Computed values

Cu6AgSi in P-6m2 | DFT (r2SCAN) | formation energy 0.02 eV per atom
CsAlTe2 in I4/mcm | evGW@r²SCAN | computed smallest direct gap 3.876 eV
LuSrBaAsO6 in F-43m | DFT (PBEsol) (remark: doubtful: the cell and its end members may not have kept one structure) | energy of mixing from Ba2LuAsO6 and Sr2LuAsO6 in the Fm-3m structure 4.236 meV/atom
Al2IrRhBa in I-4m2, in the unit cell of BaRhIrSn2 | SG4 | computed band gap 0.00 eV
Mg4CdSe5 in R3m | PBEsol+D4 | volume 26.1 Å³ per atom
CoPSe in P213 | hybrid DFT (HSE06) (remark: without LO-TO splitting) | highest zone-center phonon frequency 428 cm⁻¹
Ag3Sb11 in Cm | AM05 | computed band gap 0.49 eV
RhSrP in P-6m2 | rMS-RPBEl | volume 21.9 Å³ per atom
B1 TiC, +1.5% strain along [110], no Poisson relaxation | DFT (PBEsol) (remark: without LO-TO splitting) | highest zone-center phonon frequency 539 cm⁻¹
RbCl2F in P4/mmm, +0.5% [100] uniaxial strain | SCAN | volume 26.6 Å³ per atom
ordered YSi0.75Ge1.25 in C2 | DFT (r2SCAN) | volume 20.8 Å³ per atom
ZrMn2 in I4/mmm, on the lattice of VMn2 | hybrid DFT (HSE06) (remark: without LO-TO splitting) | highest zone-center phonon frequency 396 cm⁻¹
CuO in P42/mmc, +1.2% [001] uniaxial strain | hybrid DFT (HSE06) | density of states within about 0.2 eV of the Fermi level 0.382 states/eV per atom | mean Fermi velocity 3.930 10⁵ m/s
SiTe2 in I-42d, +0.8% [001] uniaxial strain | DFT (LDA) (remark: doubtful: it relaxed to a cell whose proportions differ from the given one's by over 8%) | volume 30.4 Å³ per atom
V2SrO6 in C2/m, P = 2 GPa | DFT (r2SCAN) | lattice constant a 9.162 Å | lattice constant b 3.621 Å | lattice constant c 7.322 Å | density 4.144 g/cm³ | mean distance to the nearest neighbour 1.800 Å | shortest distance from O to its first shell of neighbours 1.662 Å
Ti3Pt3Ge2Sn in I-4m2 | mBJ | hole mass (harmonic mean over directions) 0.707 m_e
AuSr2P in Fm-3m | PET-OMat-S (machine-learned potential) | bulk modulus 43 GPa
AlGa2AsSb2 in P3m1, +2.25% strain along [0001], no Poisson relaxation | PET-OMat-S (machine-learned potential) | energy relative to the unstrained cell 4.498 meV/atom | uniaxial stress, positive in tension 2.231 GPa
Ga6P3As2Sb in P3m1 | DFT (PBEsol) | formation energy -0.28 eV per atom
Cu3KSe2 in P-3m1 | DD-r²SCANH | computed band gap 2.42 eV
c-BN, +3.6% strain along [111], no Poisson relaxation | DFT (LDA) | energy relative to the unstrained cell 22.25 meV/atom | uniaxial stress, positive in tension 33.02 GPa
W4VTa3 in P4/mmm | DFT (PBEsol) | density of states within about 0.2 eV of the Fermi level 0.727 states/eV per atom | shear modulus (Hill average) 75.22 GPa | Young's modulus (Hill average) 206.0 GPa | elastic constant C11 387.4 GPa | elastic constant C12 191.7 GPa | elastic constant C13 202.0 GPa
TaLaSr2Se6 in R-3, in the unit cell of Ba2LaTaSe6 | hybrid DFT (HSE06) | computed band gap 1.42 eV
In2AuCu in P4/mmm, P = 10 GPa | r²SCAN+SOC (remark: doubtful) | mean Fermi velocity 10.25 10⁵ m/s